Computed values

Task: estimate the DFT-LDA result for Cu6InSn [P4/mmm] (1 + 1 superlattice).
Answer: calculated band-gap energy 0.00 eV

Task: estimate the r2SCAN meta-GGA result for Zn₂YLaAs₂O₂ [P2₁/m, monoclinic] (2/2 SL).
Answer: calculated band-gap energy 1.14 eV

Task: estimate the HSE06 hybrid DFT result for PtIrCaSiGe [Pmm2, orthorhombic] (1/1 SL).
Answer: calculated band-gap energy 0.00 eV

Q: What does r2SCAN-L give for TaNbB3 [Amm2] (1 + 1 superlattice)?
A: The calculated band-gap energy is 0.00 eV.

Q: What does optB88-vdW give for PtNiNb₂Ge₂ [Pmc2₁, orthorhombic] (1/1 SL)?
A: The calculated band-gap energy is 0.00 eV.

Task: estimate the r2SCAN meta-GGA result for GaBiAl2O6 [R3] (1 + 1 superlattice).
Answer: calculated band-gap energy 3.07 eV

Experiment gives SiC (6H, P63mc) a band gap of 3.0 eV (300 K).
Q: What does WC give for SiC (carborundum) [Cmmm, orthorhombic]?
A: The calculated band-gap energy is 0.00 eV.

Q: What does DFT (PBEsol) give for HfZnO₃ [R3c, rhombohedral]?
A: The calculated band-gap energy is 3.53 eV.

Task: estimate the HSE06 hybrid DFT result for Ti2Si [P4/nmm].
Answer: calculated band-gap energy 0.00 eV

Task: estimate the PBEsol+D3(BJ) result for ordered AlSb₀.₅As₀.₅ [P-42₁m, tetragonal] (2/2 SL).
Answer: calculated band-gap energy 0.95 eV

Task: estimate the r2SCAN meta-GGA result for Pb₂AuPdY₄ [Pm, monoclinic] (1/1 SL).
Answer: calculated band-gap energy 0.00 eV

Q: What does r2SCAN meta-GGA give for BiInTeSe [R-3m, rhombohedral] (2/2 SL)?
A: The calculated band-gap energy is 0.00 eV.

Q: What does optB88-vdW give for VLaN₂ [P4/mmm, tetragonal]?
A: The calculated band-gap energy is 0.00 eV.

Q: What does HISS give for SnInPt₂Ba₂Ge₄ [P4mm, tetragonal] (1/1 SL)?
A: The calculated band-gap energy is 0.00 eV.

As measured, HfSe2 (P-3m1) has a band gap of 1.13 eV (n-type).
Task: estimate the HSE06+D3(BJ) result for CdI2-type hafnium(IV) selenide.
Answer: calculated band-gap energy 1.06 eV

Q: What does DFT-LDA give for FeRhPt [I4mm] (remark: not the ground state)?
A: The calculated band-gap energy is 0.00 eV.

Q: What does evGW@r2SCAN give for ScYN₂ [P4/mmm, tetragonal] (1/1 SL)?
A: The calculated band-gap energy is 0.91 eV.

Task: estimate the DFT (PBEsol) result for Pt2SnGeO2 [Pc] (2 + 2 superlattice).
Answer: calculated band-gap energy 0.71 eV

Q: What does r2SCAN meta-GGA give for Sr2Fe2BiAsN [Cm] (1 + 1 superlattice) (remark: not the ground state; doubtful)?
A: The calculated band-gap energy is 0.00 eV.

Task: estimate the PBEsol+D3(BJ) result for a sheet of GaAlSeS (two layers, parallel, Se over Se).
Answer: calculated band-gap energy 1.33 eV

Q: What does HSE06 hybrid DFT give for Mg₂CaS₃ [P-3m1, trigonal]?
A: The calculated band-gap energy is 3.86 eV.

Measurements on SnS2 (CdI2 type, berndtite, P-3m1) find a band gap of 2.2 eV.
Task: estimate the mTASK result for SnS2 [Fd-3m].
Answer: calculated band-gap energy 2.31 eV

Q: What does DFT-LDA give for Ru₃AsP [P3m1, trigonal] (1/1 SL)?
A: The calculated band-gap energy is 0.00 eV.

Task: estimate the HSE06 hybrid DFT result for TiZrSi₂O₈ [I-4m2, tetragonal] (1/1 SL).
Answer: calculated band-gap energy 4.27 eV